Calculated properties

At the rev-vdW-DF2//r²SCAN+rVV10 level, the etch reaction SrF2(s) + en(g) → SrF2(en)(g) (en = ethylenediamine) of bulk SrF2 (Fm-3m) (remark: only r2SCAN+rVV10 has a lab check's verdict) shows an energy change of the overall reaction per etched atom of 2.85 eV.
At the rev-vdW-DF2 level, Ir(CO)* → Ir* + CO* on the Ir(100) surface (remark: this method puts whole depositions too far uphill) shows a reaction energy for separately adsorbed reactants and products of -0.05 eV.
At the HSE06 level, a threefold-coordinated Si atom with one dangling bond and three O neighbours, near the interface between SiO2 and Si0.75Ge0.25(001) strained to the Si lattice (3.6 Å into the amorphous SiO2 from interface 2, total charge 0, reaction: Si• + H2S → Si-SH + H) (remark: one path at one site in one model; not checked against measurements) shows an E_IS − E(DB⁰) − E(H2S, gas) of 0.07 eV, a transition-state energy relative to the isolated neutral dangling bond and gas-phase H2S of 0.26 eV and a ΔE_FS vs. DB⁰ + H2S(g) of 0.16 eV.
At the HISS level, interstitial H in amorphous In-Ga oxide (In:Ga = 1:5) (180-atom sample no. 3) (remark: a learned potential made the glass; the activation energy is too high, to judge by measurements) shows an E_m (long-range, from the deepest site), q = +1 of 1.68 eV.
At the HSE06 on r²SCAN geometries level, a Zn atom (bonded to 4 O; to 5 O without the defect; 2.87 Å from the defect) at interstitial H (charge +1; as a hydroxyl; nearest metals Ga at 2.4 Å, Zn at 2.6 Å, Ga at 2.7 Å, Zn at 2.9 Å and Ga at 3.1 Å) in amorphous oxide of Ga and Zn in the atomic ratio 1:1 (remark: such values missed their lab check; a learned potential made the glass; the sign means little, as η is near 1) shows a zinc-67 quadrupolar coupling C_Q of -23.5 MHz.
According to r²SCAN, an In atom (with a share of the trapped electrons; neighbours O at 2.08, 2.09 and 2.15 Å; nearest metal In at 2.66 Å; 3.97 Å from the defect) at interstitial H (charge -1; as a hydroxyl; nearest metals Zn at 2.4 Å, Zn at 2.5 Å, In at 2.9 Å, Zn at 3.0 Å and In at 3.1 Å) in amorphous In-Zn oxide (In:Zn = 1:2) (remark: a learned potential made the glass; it may ionize in a larger cell; metals trap two of the electrons, and in HSE06 such forms are almost never as stable as charge +1; includes a lasting rearrangement of the glass) has an increase in s-electron count within the atomic sphere relative to the same atom without the defect of 0.14.
According to ωB97X-D3(BJ), the product complex of the gas-phase ligand exchange Ru(CH2CHCH2)2(cod) + BH3 → RuH(CH2CHCH2)(cod) + BH2CH2CHCH2 (singlet; cod: 1,5-cyclooctadiene) has a Ru–C distance (bond broken in the reaction) of 3.40 Å, a Mayer bond order for the ruthenium–carbon bond that undergoes cleavage in the reaction of 0.02, a B–H distance (bond broken in the reaction) of 1.36 Å, a Mayer bond order for the boron–hydrogen bond that undergoes cleavage in the reaction of 0.55, a Ru-H internuclear distance for the bond formed in going from reactants to products of 1.72 Å and a Mayer bond order (MBO) of the Ru–H bond created during the reaction of 0.38.
At the DD-r²SCAN level, C(O)–Cu(i) in alpha-quartz silicon dioxide (net spin 1 μB at charge -2 and 0 μB at charge -3, in a metastable form at charge -2) (remark: one charge is never the lowest (negative U); an unsure charge correction; such values missed their lab check) shows a free-to-bound emission linewidth at 0 K (electron capture in charge state -2) of 0.69 eV and a luminescence band width at 0 K for capture of a hole by the defect with charge -3 of 0.69 eV.
At the HSE06 on r²SCAN geometries level, a Zn atom (bonded to 4 O; 3.88 Å from the defect) at an O vacancy (charge 0; the missing O was bonded to 2 In and 2 Zn; nearest metals In at 1.7 Å, Zn at 1.7 Å, In at 2.4 Å, Zn at 2.7 Å and Zn at 3.1 Å) in a-In–Ga–Zn–O with cation ratio In:Ga:Zn = 5:1:6 (remark: such values missed their lab check; a learned potential made the glass) shows a zinc-67 quadrupolar coupling C_Q of 7.7 MHz.
According to r²SCAN+rVV10, a near-interface hydrogen interstitial in a-HfO2/ML-WSe2 (0.4 Å into the monolayer WSe2 from interface 2, bonded to 1 O at charge +1, bonded to 2 Hf at charge -1) (remark: one site in one model; shallow levels aren't counted) has a charge state stable throughout the bandgap of single-layer WSe2 of 1 e.
At the PBEsol level, the band of the symmetric Mo-O stretch of O bonded to Hf and Mo (one mode per cell) at the reacting site before the step O-MoO2Cl* + H2O → O-MoO2(OH)* + HCl (earlier: MoO2Cl2 binds at O-H and loses Cl as HCl) on hydroxyl-terminated monoclinic HfO2(-111) with 2.3 terminal and 2.3 bridged OH per nm² (1.3 nm² cell) (remark: such values missed their lab check in r2SCAN+rVV10) shows a wave number (harmonic) of 863 cm⁻¹.
At the HSE06 level, a Rh(Hf) center in HfZrO4 (hafnium zirconate) (Pc) (polar orthorhombic phase, Hf and Zr in alternate (001) planes, charge -2, spin 1/2, about C1 symmetry, nucleus: O with 1 Hf at 2.13 Å, 1 Rh at 2.13 Å and 2 Zr at 2.15 to 2.22 Å, 2.13 Å from the atom with the most spin) shows a l = 1 component of the spin population in the atom's PAW sphere of 0.004 electrons.
According to optB88-vdW//rev-vdW-DF2, the dissociation of adsorbed CH3CH(CH3)OH into adsorbed CH3C(CH3)OH and H on Ru(0001) with 1.9 preadsorbed Cp ligands per nm² (1.59 nm² cell) (remark: the same calculation in rev-vdW-DF2 missed its lab check on clean surfaces' barriers; the clean surface's cell may differ in width) has a coverage-induced shift of the transition-state energy from its clean-surface value, both relative to the gas phase of 0.31 eV.
According to harmonic transition-state theory on RPBE//rev-vdW-DF2, the reaction Rh(CH2CHCH2)(CO)2* → Rh(CH2CHCH2)(CO)* + CO* on Si-terminated MnP-type RhSi(011) (axes b < a < c) precovered with 7.6 Cl per nm² (1.58 nm² cell) (remark: the layer rearranges into a higher form than its reference, and a lower one may exist; may be too fast, as any rise to the separated fragments isn't counted) has a common logarithm of the reaction probability per surface collision from the gas phase at 300 °C, layer blocking not included of -26.5.
According to HSE06, an Ag(C) center in cubic C (carbon) (Fd-3m) (charge +1, spin 1, about C3v symmetry, nucleus: Ag with 12 C at 1.89 to 2.59 Å, part of the defect, 1.89 Å from the atom with the most spin) has a net unpaired spin inside the atomic Voronoi polyhedron of 0.304 electrons, a PAW-sphere s spin population of the atom of -0.005 electrons, a l = 1 component of the spin population in the atom's PAW sphere of 0.111 electrons, an integrated d spin density inside the atomic PAW sphere of 0.140 electrons and a f-electron spin density integrated over the atomic PAW sphere of 0.004 electrons.
At the optB88-vdW//rev-vdW-DF2 level, the reaction Al(EtCp)(CH3)2* → Al(CH3)2* + (EtCp)* on Al-terminated NiAl(100) (remark: the same calculation in rev-vdW-DF2 missed its lab check; no saddle, as the path falls straight to the products) shows a maximum energy along the proposed reaction path, relative to the gas-phase reactant of -2.78 eV.
According to r²SCAN on HSE06 geometries, Rh on Sn's site in rutile SnO2 (P42/mnm) (charge +1, spin 1, about D2h symmetry, nucleus: O with 1 Rh at 1.95 Å and 2 Sn at 2.14 Å, 1.95 Å from the atom with the most spin, mean of 2 alike) (remark: the sign means little, as η is near 1) has a ¹⁷O quadrupolar coupling constant C_Q of 5.66 MHz.
According to PBEsol, a freestanding nanowire (growth direction [110], diameter 1.27 nm) of cubic Co (cobalt metal) (Fm-3m) (30 atoms per repeat) has a N_broken/N_bulk for bonds no longer than 2.94 Å in the ideal cut of 17 % and a ratio of undercoordinated to total atoms N_uc/N_tot for the ideal bulk truncation of 53 %.
At the CCSD(T)//ωB97X-D3(BJ) level, the gas-phase dissociative electron attachment e⁻ + CoH(chd) → CoH⁻ + chd (chd: 1,3-cyclohexadiene) (remark: not checked against measurements; spin-contaminated; a ground state's spin is unsure) shows a reaction threshold energy from thermochemistry at 0 K of 1.35 eV.
According to PBEsol, copper diffusing along a symmetric Σ3 (112)[1-10] tilt boundary in FCC rhodium (remark: the same calculation in r2SCAN missed its lab check) has a diffusion barrier of the Cu_RhV_Rh pair along [1-10] of 0.99 eV, a diffusion barrier of the Cu_RhV_Rh pair along [11-1] of 0.98 eV, a copper interstitial or interstitialcy migration barrier in the [1-10] direction of 0.95 eV and a copper interstitial or interstitialcy migration barrier in the [11-1] direction of 1.64 eV.
At the PBEsol at r²SCAN's lattice level, Hf(Y)–Si(Y) in bixbyite yttrium(III) oxide (charge -1, C1 symmetry) shows an average distance between the defect Si atom and 2 neighboring O atoms of 1.733 Å.
According to BEEF-vdW on rescaled rev-vdW-DF2 geometries, Sc in place of one Si atom 2.5 Å below the Si-terminated tetragonal MoSi2(112) surface (remark: the same calculation in rev-vdW-DF2 missed its lab check on pure metals) has an E_sub (Sc replacing Si, solid Sc and Si as references) of 0.71 eV and a segregation energy relative to the equivalent site 4.4 Å below the surface (negative if this site is favored) of -0.19 eV.
According to HSE06-D3(BJ)//r²SCAN+rVV10, the etch step (*Ge)GeH2(OH) + H2O(g) → *GeH + GeH2(OH)2(g) (H2O breaking the last Ge-Ge back bond) on H-Ge(111) surface with each top Ge atom singly terminated (1.25 nm² cell) (remark: r2SCAN+rVV10 missed its lab check on barriers) has an energy barrier from the adsorbed reactants to the transition state of 1.60 eV, a transition-state energy relative to the separated reactants of 1.30 eV and a reverse barrier from the adsorbed products of 1.09 eV.
At the HSE06 ΔSCF on r²SCAN+rVV10 geometries level, a surface N atom (bonded to 2 Si, and to N of the adsorbate; 0.3 Å below the adsorbate-free surface's top heavy atom) beside intact adsorbed N2O on pristine β-Si3N4(0001) (coverage 0.67 per nm²) (remark: its lab check passed, but had no case like this; the surface is metastable, as it has a lower form) shows a binding energy E_b of the nitrogen 1s level with respect to the vacuum level of the surface without adsorbates (calibrated to one measured line) of 404.93 eV and a N 1s chemical shift referenced to the substrate's own N 1s line of 2.27 eV.
At the rev-vdW-DF2//r²SCAN+rVV10 level, GaEt3 adsorbed on bare Cu2O(111) (coverage 0.81 per nm², intact) (remark: not checked against measurements; partly dissociated, with a bond stretched by over 18%; at best metastable, as a reacted form is lower in r2SCAN+rVV10) shows an adsorption energy, defined as E(adsorbate/surface) − E(surface) − E(free adsorbate) of -1.61 eV.
According to r²SCAN on HSE06 geometries, a Pt(Zr) center in monoclinic zirconium oxide (charge -1, spin 1/2, about C1 symmetry, nucleus: O with 1 Pt at 2.15 Å and 3 Zr at 2.16 to 2.39 Å, 2.15 Å from the atom with the most spin) (remark: this charge is never the stable one; in a test radical the isotropic part was over 25% off the all-electron value) has a ¹⁷O hyperfine coupling (A_xx + A_yy + A_zz)/3 of -10.2 MHz and an anisotropic part b of the ¹⁷O hyperfine interaction (A∥ = a_iso + 2b) of -2.04 MHz.
According to HSE06 on r²SCAN geometries, a Zn atom (bonded to 5 O; 3.98 Å from the defect) at an O vacancy holding one H (charge +1; as H on metal; the missing O was bonded to 4 Zn; nearest metals Zn at 1.9 Å, Zn at 1.9 Å, Zn at 2.1 Å, Zn at 2.6 Å and Zn at 3.2 Å) in amorphous In-Zn oxide (In:Zn = 1:5) (remark: such values missed their lab check; a learned potential made the glass) has a zinc-67 quadrupolar coupling C_Q of 22.0 MHz.
According to DD-PBE0 on HSE06 geometries, Si(Al)–Si(Al) in theta-aluminium oxide (charge -1, spin 1/2, on the Al site with 4 O at a mean 1.77 Å and the Al site with 6 O at a mean 1.93 Å, about Cs symmetry, nucleus: Si with 3 O at 1.62 to 1.66 Å and 1 Si at 2.23 Å, part of the defect, 2.23 Å from the atom with the most spin) (remark: this charge is never the stable one) has a net unpaired spin inside the atomic Voronoi polyhedron of 0.058 electrons.
According to r²SCAN, a Ni(Al) center in cubic AuAl2 (purple gold) (Fm-3m) (remark: not checked against measurements) has a dissolution energy of Ni with elemental bulk Ni and Al as reference states of 1.36 eV.
At the r²SCAN level, cubic BaZrO3 (BZO) (Pm-3m) (cubic perovskite structure, in tension along [111], other stresses relaxed) (remark: past the first instability in r2SCAN) shows a [1-10] lateral strain at a longitudinal tensile strain of 37.5% of -6.3 %, a [1-10] lateral strain at a longitudinal tensile strain of 40% of -6.5 %, a [1-10] lateral strain at a longitudinal tensile strain of 42.5% of -6.7 %, a [1-10] lateral strain at a longitudinal tensile strain of 45% of -6.8 %, a [1-10] lateral strain at a longitudinal tensile strain of 47.5% of -6.9 % and a [1-10] lateral strain at a longitudinal tensile strain of 50% of -7.0 %.
At the RPBE on r²SCAN geometries level, gallium hopping between interstitial positions in tetragonal C1 N1 Ti2 (I4_1/amd) (an ordered alloy) (remark: not checked against measurements) shows an E_m along [100] of 1.36 eV, an E_m (3D) of 2.06 eV and a solution energy at the highest saddle point, relative to bulk Ga of 9.75 eV.
According to r²SCAN molecular dynamics, the recoil ejection of AlCl2 from the surface of initially bare Al(111), then modified (added Cl: 10.9 per nm²) (kick along the outward normal to the group AlCl2 as a whole, which has 2 Al-Cl bonds to the surface and whose Al lies 1.96 Å below the highest atom, 0.83 nm² cell at 0 K, one trajectory after a recoil of 3.154 eV, the departing fragment being the kicked atoms with any ligands that hung on them, less any that have broken away) has a rise of the departing fragment at a time of 22.43 fs of 0.54 Å, a rise of the departing fragment at a time of 47.59 fs of 1.02 Å, a rise of the departing fragment at a time of 89.82 fs of 1.52 Å, a rise of the departing fragment at a time of 179.43 fs of 2.01 Å, a rise of the departing fragment at a time of 315.78 fs of 2.51 Å and a rise of the departing fragment at a time of 494.98 fs of 3.01 Å.